Relaxed structures from a DFT study of these cases:
- N on O's site with added H near the interface of amorphous Al2O3 on β-Ga2O3(-201)
- N on O's site near the interface of amorphous Al2O3 on β-Ga2O3(-201)

They can include metastable forms and reference structures, such as a clean host or a free molecule. Learned potentials proposed many of the starting structures, and made any amorphous part.

A periodic cell (Al48Ga60HNO161, charge +2), relaxed in r2SCAN:
271
Lattice="10.5862 0 0 0.3246 10.5813 0 0 0 25.3893" pbc="T T T"
Al 0.462 9.918 0.036
Ga 5.964 8.675 0.127
Ga 3.67 6.657 0.217
Ga 7.825 0.137 0.433
Ga 9.872 2.251 0.36
Ga 1.681 4.237 0.436
O 3.368 4.856 0.829
O 5.436 6.942 0.797
O 0.977 2.675 1.095
O 0.391 5.514 1.085
O 7.591 9.074 1.053
O 4.756 9.95 1.108
O 9.583 0.467 1.193
O 3.873 1.911 1.235
O 6.198 4.013 1.156
O 8.378 6.129 1.174
O 6.642 1.428 1.269
O 2.603 7.687 1.292
O 10.478 8.488 1.325
O 1.84 10.425 1.321
O 8.814 3.379 1.432
Ga 6.448 5.882 2.022
Ga 4.331 3.76 2.082
Ga 2.069 1.601 2.228
Ga 1.03 7.181 2.242
Ga 8.681 8.021 2.194
Ga 3.205 9.274 2.16
Ga 5.061 0.791 2.411
Ga 7.261 2.897 2.476
Ga 9.372 4.943 2.485
Ga 10.831 10.111 2.637
O 4.931 5.306 3.138
O 2.761 3.204 3.18
O 7.113 7.356 3.173
O 3.306 0.388 3.295
O 5.495 2.528 3.333
O 9.883 6.713 3.269
O 7.653 4.631 3.371
O 2.056 6.04 3.447
O 4.27 8.2 3.434
O 1.478 8.834 3.417
O 0.62 1.076 3.505
O 9.248 9.447 3.478
O 6.435 10.267 3.533
O 8.302 1.778 3.628
O 10.505 3.937 3.598
Ga 3.773 6.501 3.945
Ga 5.976 8.539 4.007
Ga 9.995 2.266 4.149
Ga 1.651 4.359 4.064
Ga 7.78 0.107 4.158
Ga 3.164 0.543 5.137
Ga 9.739 6.887 5.127
Ga 5.35 2.67 5.176
Ga 7.539 4.768 5.21
Ga 1.365 8.97 5.247
O 4.856 0.993 5.736
O 7.031 3.096 5.806
O 9.233 5.226 5.761
O 0.816 7.308 5.777
O 3.04 9.468 5.782
O 4.21 3.865 5.948
O 1.474 4.512 5.938
O 6.394 5.977 5.946
O 3.649 6.635 5.87
O 5.847 8.732 5.908
O 7.65 0.28 6.016
O 2.04 1.732 5.973
O 9.835 2.401 6.01
O 8.595 8.061 5.957
O 10.768 10.18 5.993
Ga 4.831 5.416 6.925
Ga 7.042 7.489 6.943
Ga 4.081 8.372 6.939
Ga 6.224 10.488 6.931
Ga 0.471 1.159 6.968
Ga 8.072 2.034 7.034
Ga 2.65 3.285 6.95
Ga 10.262 4.155 6.985
Ga 1.887 6.253 6.95
Ga 9.218 9.595 6.97
O 9.268 0.789 8.029
O 0.891 2.922 7.987
O 3.099 5.059 7.988
O 0.344 5.663 8.024
O 5.268 7.158 7.981
O 2.51 7.802 7.976
O 7.456 9.231 7.986
O 4.711 9.925 8.005
O 6.484 1.428 8.093
O 8.707 3.571 8.057
O 1.483 0.093 8.221
O 3.678 2.246 8.215
O 5.876 4.389 8.228
O 8.065 6.451 8.253
O 10.218 8.562 8.276
Ga 3.182 0.545 8.694
Ga 5.356 2.734 8.748
Ga 7.569 4.784 8.834
Ga 9.778 6.851 8.792
Ga 1.354 8.98 8.767
H 5.764 0.446 9.675
Ga 0.765 3.092 9.828
Ga 2.975 5.2 9.845
Ga 5.155 7.267 9.835
Ga 7.489 9.225 9.811
Ga 9.184 0.954 9.869
O 0.292 1.406 10.411
O 2.465 3.521 10.394
O 4.66 5.616 10.471
O 6.848 7.671 10.459
O 9.008 9.884 10.539
O 6.267 10.565 10.517
O 3.137 0.655 10.568
O 5.304 2.782 10.647
O 10.203 4.277 10.639
O 1.811 6.388 10.649
O 3.998 8.466 10.613
O 1.234 9.139 10.64
O 8.049 2.119 10.733
O 7.453 4.898 10.718
O 9.651 7.035 10.672
Ga 1.319 0.315 11.606
Ga 3.519 2.454 11.59
Ga 2.435 7.903 11.648
Ga 4.555 10.001 11.624
Ga 6.488 1.713 11.749
Ga 8.682 3.706 11.708
Ga 0.262 5.802 11.666
Ga 7.895 6.649 11.739
Ga 10.1 8.763 11.699
Ga 5.706 4.591 11.782
O 4.682 1.157 12.618
O 2.014 1.82 12.593
O 4.123 3.97 12.651
O 6.327 6.125 12.746
O 8.52 8.224 12.686
O 2.842 9.643 12.65
O 10.659 10.349 12.653
O 1.314 4.74 12.844
O 9.137 5.463 12.77
O 0.678 7.6 12.804
O 5.7 8.96 12.765
O 9.757 2.626 12.852
O 6.965 3.357 12.867
O 3.449 6.901 12.946
N 7.281 0.671 13.221
Ga 0.886 3.038 13.32
Ga 9.218 0.973 13.417
Ga 2.988 5.192 13.447
Ga 5.142 7.34 13.444
Ga 7.356 9.35 13.474
Al 4.656 1.091 14.394
O 6.57 1.285 14.438
Al 2.77 9.726 14.428
Al 9.219 5.533 14.578
Al 0.558 7.716 14.627
Al 7.082 3.287 14.78
O 4.459 10.065 14.857
O 1.369 0.309 15.139
O 8.775 3.899 15.075
O 0.241 6.038 15.108
O 9.205 1.123 15.247
O 0.961 2.96 15.158
O 5.733 4.45 15.193
O 2.151 8.271 15.195
O 3.716 2.276 15.324
O 2.964 5.087 15.255
O 8.022 6.647 15.29
O 5.349 7.363 15.294
O 7.31 9.405 15.322
O 9.964 8.812 15.465
Al 6.422 6.023 15.848
Al 2.021 1.731 15.966
Al 9.961 2.826 16.06
Al 4.116 3.912 16.091
Al 7.219 0.624 16.166
Al 5.545 9.011 16.187
Al 10.462 10.437 16.267
Al 1.436 5.225 16.438
Al 8.436 8.161 16.374
O 7.247 2.453 16.458
O 5.565 0.185 16.9
Al 2.314 8.379 17.018
O 10.591 4.213 17.134
O 0.117 1.493 17.154
O 3.95 9.08 17.257
O 8.707 10.474 17.32
O 2.659 4.18 17.39
O 6.87 5.295 17.374
O 1.498 6.829 17.353
O 6.759 8.124 17.368
O 2.645 1.103 17.546
O 1.049 9.582 17.454
O 5.04 3.545 17.682
O 9.297 7.15 17.683
Al 4.101 0.163 17.903
Al 6.859 3.418 17.947
Al 1.102 0.546 18.311
Al 8.207 5.881 18.341
Al 3.762 4.122 18.736
Al 0.309 7.371 18.72
O 8.483 4.125 18.757
Al 10.251 4.053 18.857
Al 7.795 0.481 18.956
O 6.67 1.899 19.046
Al 6.637 8.208 19.15
O 10.664 5.699 19.546
O 4.429 0.425 19.635
O 2.1 7.903 19.602
O 4.139 5.555 19.671
O 7.508 6.729 19.722
O 4.927 8.312 19.716
O 0.488 2.838 19.83
O 7.548 9.573 19.759
O 10.298 8.564 19.917
O 1.18 0.174 19.96
O 9.149 0.663 19.973
O 3.486 2.907 19.987
Al 3.593 7.171 20.141
Al 5.256 2.067 20.241
Al 1.949 3.037 20.828
Al 1.243 9.095 20.839
Al 4.439 9.704 20.791
O 5.832 3.704 20.928
Al 9.08 9.55 20.93
Al 10.547 1.246 20.953
Al 5.026 5.278 21.332
Al 0.316 5.77 21.307
Al 7.989 6.454 21.417
O 1.664 4.625 21.663
O 2.93 9.406 21.75
O 9.233 5.186 21.828
O 4.081 6.837 21.817
O 5.447 1.451 21.933
O 8.655 7.989 21.944
O 10.627 10.193 21.946
O 1.567 1.8 21.967
O 0.904 7.279 21.985
O 6.4 6.219 22.074
O 5.555 9.296 22.085
O 9.506 2.18 22.26
O 8.159 10.505 22.346
Al 5.614 3.105 22.745
O 4.284 4.361 22.731
Al 6.17 0.045 22.756
Al 5.48 7.622 22.838
Al 8.892 3.702 22.917
Al 9.266 0.622 23.246
Al 2.653 4.738 23.167
O 7.187 3.68 23.483
Al 3.097 9.39 23.552
Al 1.734 1.702 23.696
Al 0.976 7.346 23.723
Al 8.623 8.268 23.697
O 6.914 7.939 24.003
O 3.05 0.51 24.099
O 2.06 3.391 24.155
O 2.192 6.109 24.214
O 9.865 7.018 24.244
O 4.263 8.144 24.192
O 1.521 8.928 24.259
O 0.235 1.007 24.375
O 5.265 2.39 24.39
O 9.747 4.127 24.427
O 9.412 9.706 24.426
O 6.194 10.479 24.508
O 8.254 1.659 24.688
Al 4.479 0.954 25.145
Al 6.803 2.865 25.143
Al 9.575 5.644 25.31

A periodic cell (Al48Ga60HNO161, charge +2), relaxed in r2SCAN:
271
Lattice="10.5862 0 0 0.3246 10.5813 0 0 0 25.3893" pbc="T T T"
Al 0.474 9.915 0.037
Ga 5.973 8.674 0.13
Ga 3.682 6.651 0.223
Ga 7.835 0.137 0.434
Ga 9.882 2.248 0.363
Ga 1.693 4.231 0.443
O 3.381 4.851 0.825
O 5.449 6.939 0.793
O 7.606 9.07 1.045
O 0.988 2.668 1.091
O 0.405 5.511 1.082
O 4.766 9.949 1.103
O 9.594 0.464 1.19
O 3.884 1.908 1.233
O 6.205 4.011 1.155
O 8.391 6.13 1.169
O 6.651 1.429 1.261
O 2.612 7.687 1.286
O 10.49 8.486 1.317
O 1.851 10.422 1.316
O 8.819 3.381 1.423
Ga 6.458 5.88 2.024
Ga 4.341 3.757 2.086
Ga 2.08 1.597 2.229
Ga 1.041 7.18 2.243
Ga 8.692 8.018 2.192
Ga 3.215 9.271 2.162
Ga 5.069 0.79 2.414
Ga 7.268 2.896 2.478
Ga 9.381 4.944 2.484
Ga 10.842 10.108 2.635
O 4.94 5.305 3.136
O 2.767 3.204 3.173
O 7.122 7.355 3.169
O 3.316 0.385 3.294
O 5.503 2.524 3.332
O 9.893 6.713 3.266
O 7.661 4.636 3.36
O 2.068 6.036 3.441
O 4.282 8.193 3.428
O 1.489 8.83 3.411
O 0.63 1.073 3.498
O 9.258 9.441 3.469
O 6.447 10.259 3.521
O 8.315 1.769 3.611
O 10.516 3.934 3.587
Ga 3.784 6.497 3.952
Ga 5.985 8.535 4.012
Ga 10.004 2.264 4.14
Ga 1.66 4.358 4.064
Ga 7.79 0.1 4.152
Ga 3.18 0.536 5.14
Ga 9.745 6.894 5.126
Ga 5.363 2.663 5.181
Ga 7.546 4.779 5.201
Ga 1.371 8.968 5.242
O 4.872 0.982 5.735
O 9.242 5.228 5.75
O 7.05 3.102 5.773
O 0.827 7.305 5.768
O 3.048 9.459 5.771
O 4.215 3.863 5.938
O 1.482 4.51 5.936
O 3.657 6.627 5.871
O 5.852 8.722 5.906
O 7.667 0.269 6.001
O 2.056 1.73 5.97
O 9.85 2.404 5.997
O 6.4 5.974 5.953
O 8.6 8.059 5.965
O 10.774 10.177 5.98
Ga 4.842 5.399 6.933
Ga 1.892 6.252 6.95
Ga 4.09 8.363 6.931
Ga 0.479 1.156 6.957
Ga 8.087 2.04 7.006
Ga 2.665 3.281 6.953
Ga 10.274 4.159 6.976
Ga 7.041 7.496 6.952
Ga 9.217 9.602 6.971
Ga 6.241 10.494 6.96
O 9.288 0.789 8.007
O 6.538 1.448 8.035
O 0.901 2.923 7.98
O 8.724 3.573 8.042
O 3.1 5.053 7.988
O 0.341 5.671 8.022
O 5.268 7.139 7.984
O 2.518 7.797 7.975
O 7.445 9.238 7.994
O 4.708 9.905 7.992
O 1.494 0.094 8.206
O 3.703 2.244 8.212
O 5.874 4.355 8.234
O 8.051 6.45 8.26
O 10.227 8.565 8.259
Ga 3.201 0.546 8.665
Ga 1.359 8.984 8.746
Ga 5.394 2.673 8.768
Ga 7.568 4.769 8.812
Ga 9.763 6.866 8.772
Ga 9.165 0.943 9.843
Ga 0.746 3.089 9.817
Ga 2.973 5.192 9.842
Ga 5.167 7.236 9.835
Ga 7.343 9.36 9.83
O 0.265 1.407 10.403
O 2.443 3.522 10.4
O 3.075 0.671 10.538
O 4.653 5.6 10.488
O 6.82 7.724 10.488
O 8.971 9.882 10.509
O 10.18 4.262 10.641
O 4.008 8.433 10.635
O 1.224 9.136 10.623
O 8.028 2.102 10.719
O 5.295 2.793 10.66
O 7.447 4.899 10.7
O 1.81 6.378 10.662
O 9.644 7.033 10.658
O 6.205 10.55 10.665
Ga 4.565 10.039 11.465
Ga 1.302 0.315 11.574
Ga 6.443 1.555 11.626
Ga 3.498 2.453 11.583
Ga 0.241 5.791 11.647
Ga 10.077 8.768 11.648
Ga 8.64 3.682 11.705
Ga 7.89 6.642 11.683
Ga 2.424 7.903 11.65
Ga 5.71 4.527 11.77
O 4.629 1.161 12.618
O 1.989 1.81 12.592
O 2.843 9.643 12.621
O 10.639 10.341 12.644
O 4.107 3.954 12.671
O 6.33 6.101 12.725
O 8.504 8.21 12.673
O 1.277 4.733 12.847
O 9.126 5.475 12.758
O 0.664 7.614 12.789
O 9.727 2.624 12.856
O 6.969 3.361 12.87
O 3.422 6.883 12.972
O 5.601 8.96 12.988
N 7.248 0.662 13.224
Ga 0.857 3.026 13.308
Ga 9.192 0.97 13.4
Ga 2.949 5.165 13.438
Ga 5.122 7.187 13.498
Ga 7.415 9.342 13.5
H 5.068 9.478 13.771
Al 4.632 1.183 14.371
O 6.544 1.286 14.437
Al 2.707 9.764 14.38
Al 9.214 5.546 14.556
Al 0.544 7.729 14.603
Al 7.081 3.304 14.752
O 4.453 10.092 14.772
O 1.36 0.342 15.142
O 8.767 3.921 15.079
O 0.232 6.057 15.103
O 9.185 1.127 15.239
O 0.942 2.981 15.151
O 5.73 4.467 15.202
O 2.135 8.305 15.171
O 3.691 2.299 15.349
O 2.953 5.098 15.253
O 8.019 6.653 15.3
O 5.345 7.348 15.341
O 7.298 9.394 15.343
O 9.954 8.822 15.461
Al 6.438 6.013 15.883
Al 1.985 1.763 15.99
Al 9.946 2.85 16.052
Al 4.106 3.937 16.102
Al 7.21 0.642 16.163
Al 5.581 8.98 16.267
Al 10.443 10.454 16.268
O 7.238 2.467 16.447
Al 1.43 5.243 16.432
Al 8.454 8.152 16.388
O 5.548 0.179 16.89
Al 2.302 8.402 16.991
O 0.116 1.513 17.146
O 10.593 4.228 17.133
O 3.947 9.099 17.229
O 1.503 6.85 17.342
O 8.7 10.49 17.319
O 2.658 4.199 17.397
O 6.884 5.293 17.404
O 6.778 8.117 17.402
O 1.041 9.602 17.446
O 2.632 1.114 17.554
O 5.041 3.554 17.682
O 9.31 7.147 17.693
Al 4.089 0.18 17.907
Al 6.863 3.42 17.948
Al 1.086 0.559 18.321
Al 8.232 5.873 18.364
Al 3.766 4.129 18.742
Al 0.328 7.372 18.729
O 8.5 4.114 18.764
Al 10.269 4.048 18.857
Al 7.807 0.488 18.963
O 6.673 1.898 19.041
Al 6.655 8.205 19.185
O 10.676 5.696 19.547
O 4.433 0.429 19.633
O 2.105 7.899 19.605
O 4.15 5.56 19.672
O 7.528 6.727 19.74
O 4.933 8.318 19.709
O 0.512 2.831 19.82
O 7.563 9.579 19.767
O 10.307 8.565 19.92
O 1.195 0.168 19.963
O 9.173 0.668 19.962
O 3.498 2.91 19.987
Al 3.602 7.174 20.145
Al 5.263 2.072 20.243
Al 1.963 3.036 20.833
Al 1.253 9.091 20.846
Al 4.448 9.709 20.795
O 5.844 3.707 20.925
Al 9.095 9.552 20.939
Al 10.564 1.243 20.961
Al 5.038 5.279 21.335
Al 0.329 5.77 21.311
Al 8.004 6.454 21.437
O 1.676 4.625 21.663
O 9.248 5.184 21.831
O 4.096 6.841 21.816
O 2.943 9.404 21.752
O 5.455 1.451 21.93
O 10.638 10.193 21.946
O 1.58 1.798 21.968
O 0.916 7.28 21.985
O 8.667 7.992 21.952
O 6.411 6.219 22.08
O 5.575 9.294 22.076
O 9.521 2.18 22.256
O 8.172 10.517 22.338
Al 5.626 3.105 22.748
O 4.294 4.359 22.728
Al 6.183 0.046 22.755
Al 5.492 7.625 22.843
Al 8.905 3.699 22.92
Al 2.665 4.735 23.172
Al 9.275 0.625 23.252
O 7.2 3.679 23.482
Al 3.109 9.391 23.557
Al 1.746 1.701 23.701
Al 0.989 7.345 23.725
Al 8.635 8.264 23.709
O 6.925 7.939 24.004
O 3.064 0.511 24.097
O 2.071 3.39 24.156
O 2.208 6.112 24.209
O 9.879 7.013 24.243
O 4.276 8.148 24.19
O 1.532 8.929 24.255
O 0.246 1.005 24.373
O 5.277 2.389 24.388
O 9.763 4.125 24.424
O 9.423 9.705 24.422
O 6.206 10.478 24.503
O 8.267 1.656 24.682
Al 4.493 0.951 25.148
Al 6.815 2.863 25.148
Al 9.589 5.639 25.31

A periodic cell (Al48Ga60HNO161, charge +2), relaxed in r2SCAN:
271
Lattice="10.5862 0 0 0.3246 10.5813 0 0 0 25.3893" pbc="T T T"
Al 0.468 9.916 0.037
Ga 5.97 8.674 0.129
Ga 3.678 6.654 0.221
Ga 7.831 0.137 0.433
Ga 9.879 2.247 0.361
Ga 1.69 4.232 0.441
O 3.377 4.853 0.825
O 5.445 6.94 0.794
O 7.601 9.072 1.046
O 0.986 2.669 1.091
O 0.4 5.511 1.08
O 4.763 9.951 1.105
O 9.59 0.465 1.19
O 3.881 1.91 1.235
O 6.204 4.012 1.153
O 8.388 6.132 1.167
O 6.649 1.43 1.262
O 2.61 7.688 1.288
O 10.487 8.487 1.317
O 1.848 10.425 1.319
O 8.819 3.382 1.421
Ga 6.458 5.881 2.02
Ga 4.339 3.76 2.085
Ga 2.078 1.6 2.232
Ga 1.038 7.181 2.243
Ga 8.69 8.02 2.19
Ga 3.213 9.273 2.162
Ga 5.067 0.793 2.415
Ga 7.268 2.898 2.475
Ga 9.383 4.944 2.479
Ga 10.841 10.111 2.636
O 4.939 5.306 3.134
O 2.765 3.207 3.175
O 7.122 7.356 3.167
O 3.315 0.388 3.298
O 5.503 2.527 3.332
O 9.892 6.714 3.264
O 7.662 4.639 3.356
O 2.065 6.036 3.442
O 4.28 8.196 3.427
O 1.487 8.831 3.413
O 0.628 1.075 3.502
O 9.258 9.445 3.469
O 6.447 10.263 3.521
O 8.315 1.774 3.613
O 10.515 3.936 3.59
Ga 3.782 6.498 3.947
Ga 5.985 8.538 4.006
Ga 10.003 2.267 4.146
Ga 1.658 4.359 4.069
Ga 7.79 0.104 4.152
Ga 3.185 0.538 5.145
Ga 9.744 6.895 5.124
Ga 5.367 2.667 5.181
Ga 7.547 4.784 5.195
Ga 1.374 8.966 5.243
O 4.877 0.987 5.737
O 9.243 5.229 5.749
O 7.054 3.107 5.774
O 0.826 7.303 5.77
O 3.048 9.461 5.774
O 4.213 3.859 5.941
O 1.48 4.506 5.943
O 6.4 5.976 5.947
O 3.653 6.626 5.867
O 5.854 8.726 5.899
O 7.677 0.279 6.001
O 2.059 1.729 5.978
O 9.855 2.405 6.005
O 8.602 8.068 5.955
O 10.785 10.178 5.993
Ga 4.837 5.404 6.924
Ga 7.04 7.507 6.941
Ga 4.092 8.365 6.929
Ga 0.492 1.153 6.969
Ga 8.095 2.046 7.007
Ga 2.671 3.276 6.963
Ga 10.276 4.162 6.979
Ga 1.889 6.249 6.951
Ga 9.22 9.603 6.971
Ga 6.247 10.501 6.96
O 9.303 0.797 8.017
O 6.548 1.457 8.036
O 0.904 2.921 7.992
O 3.095 5.048 7.99
O 0.34 5.67 8.03
O 5.267 7.141 7.974
O 2.518 7.795 7.97
O 7.453 9.25 7.986
O 4.717 9.903 7.987
O 8.723 3.581 8.051
O 1.506 0.102 8.239
O 3.704 2.232 8.231
O 5.862 4.357 8.222
O 8.061 6.46 8.23
O 10.232 8.569 8.261
Ga 3.225 0.526 8.71
Ga 1.366 8.982 8.747
Ga 5.397 2.674 8.768
Ga 7.551 4.793 8.773
Ga 9.763 6.872 8.774
Ga 9.193 0.929 9.85
Ga 0.771 3.078 9.826
Ga 2.975 5.191 9.845
Ga 5.157 7.26 9.827
Ga 7.336 9.382 9.824
O 2.459 3.517 10.417
O 6.837 7.72 10.43
O 0.269 1.421 10.464
O 4.653 5.615 10.477
O 8.974 9.88 10.508
O 5.883 0.009 10.633
O 3.107 0.653 10.579
O 3.988 8.454 10.602
O 1.218 9.129 10.626
O 5.32 2.811 10.663
O 10.203 4.237 10.681
O 7.433 4.925 10.666
O 1.806 6.371 10.667
O 9.64 7.025 10.661
O 8.076 2.091 10.762
Ga 1.35 0.286 11.572
Ga 6.447 1.558 11.627
Ga 3.532 2.438 11.585
Ga 8.602 3.73 11.61
Ga 2.436 7.906 11.64
Ga 4.624 9.995 11.565
Ga 0.245 5.803 11.664
Ga 7.865 6.686 11.691
Ga 10.07 8.759 11.652
Ga 5.699 4.562 11.772
O 4.651 1.177 12.635
O 2.009 1.797 12.598
O 2.833 9.631 12.64
O 10.652 10.35 12.626
O 4.111 3.965 12.665
O 6.321 6.118 12.723
O 8.508 8.229 12.686
O 9.12 5.468 12.752
O 0.653 7.602 12.795
O 5.657 8.942 12.821
O 7.001 3.382 12.865
O 1.293 4.744 12.872
O 9.714 2.688 12.997
O 3.43 6.904 12.958
N 7.256 0.678 13.228
Ga 0.977 3.034 13.345
Ga 9.185 0.882 13.423
Ga 2.985 5.199 13.442
Ga 5.132 7.311 13.448
Ga 7.321 9.345 13.462
H 9.305 3.211 13.807
Al 4.636 1.094 14.388
O 6.558 1.303 14.445
Al 2.766 9.721 14.409
Al 9.205 5.58 14.546
Al 0.551 7.724 14.611
Al 7.028 3.288 14.747
O 4.44 10.078 14.879
O 8.816 3.862 14.967
O 1.36 0.297 15.144
O 0.22 6.048 15.109
O 9.22 1.127 15.24
O 0.951 2.94 15.177
O 5.716 4.458 15.198
O 2.143 8.27 15.19
O 3.703 2.278 15.333
O 2.94 5.079 15.253
O 8.004 6.639 15.298
O 5.329 7.355 15.307
O 7.298 9.41 15.322
O 9.954 8.816 15.458
Al 6.402 6.032 15.867
Al 2.03 1.708 15.973
Al 9.969 2.794 16.114
Al 4.095 3.916 16.097
Al 7.201 0.63 16.171
Al 5.533 9.015 16.181
Al 10.463 10.426 16.27
O 7.287 2.485 16.445
Al 1.425 5.23 16.44
Al 8.425 8.171 16.378
O 5.56 0.194 16.908
Al 2.313 8.374 17.01
O 10.565 4.209 17.135
O 0.104 1.473 17.177
O 3.947 9.077 17.262
O 8.7 10.48 17.312
O 2.647 4.183 17.398
O 6.88 5.29 17.375
O 1.494 6.828 17.352
O 6.752 8.123 17.367
O 1.042 9.569 17.459
O 2.636 1.091 17.555
O 5.036 3.549 17.676
O 9.294 7.157 17.682
Al 4.097 0.157 17.912
Al 6.859 3.425 17.951
Al 1.097 0.527 18.326
Al 8.211 5.887 18.35
Al 3.76 4.124 18.74
Al 0.313 7.38 18.722
O 8.481 4.13 18.769
Al 10.248 4.058 18.873
Al 7.799 0.483 18.957
O 6.671 1.901 19.035
Al 6.634 8.212 19.152
O 10.664 5.704 19.545
O 4.431 0.427 19.639
O 2.097 7.898 19.604
O 4.143 5.559 19.666
O 7.506 6.735 19.725
O 4.925 8.317 19.715
O 0.494 2.84 19.829
O 7.551 9.576 19.755
O 10.297 8.566 19.92
O 1.188 0.165 19.971
O 9.16 0.665 19.964
O 3.487 2.908 19.986
Al 3.594 7.172 20.143
Al 5.258 2.068 20.241
Al 1.951 3.04 20.832
Al 4.441 9.706 20.798
O 5.835 3.705 20.92
Al 1.243 9.085 20.854
Al 9.082 9.552 20.935
Al 10.553 1.243 20.96
Al 5.03 5.278 21.331
Al 0.32 5.777 21.309
Al 7.991 6.457 21.421
O 1.667 4.631 21.661
O 9.237 5.188 21.823
O 4.086 6.837 21.815
O 2.934 9.402 21.755
O 5.451 1.452 21.929
O 8.657 7.991 21.946
O 10.627 10.193 21.947
O 1.571 1.801 21.968
O 0.909 7.288 21.985
O 6.403 6.218 22.075
O 5.564 9.295 22.082
O 9.511 2.18 22.255
O 8.163 10.513 22.338
Al 5.619 3.104 22.746
O 4.287 4.357 22.724
Al 6.175 0.046 22.756
Al 5.485 7.623 22.841
Al 8.897 3.702 22.915
Al 2.658 4.738 23.169
Al 9.267 0.624 23.25
O 7.192 3.68 23.479
Al 3.104 9.392 23.559
Al 1.74 1.703 23.699
Al 0.984 7.348 23.726
Al 8.628 8.265 23.703
O 6.919 7.938 24.002
O 3.058 0.512 24.098
O 2.065 3.392 24.154
O 2.201 6.113 24.208
O 9.873 7.016 24.239
O 4.27 8.145 24.191
O 1.527 8.93 24.258
O 0.24 1.007 24.372
O 5.271 2.389 24.387
O 9.756 4.129 24.419
O 9.416 9.705 24.422
O 6.2 10.479 24.505
O 8.261 1.657 24.682
Al 4.488 0.953 25.149
Al 6.81 2.864 25.144
Al 9.584 5.641 25.306
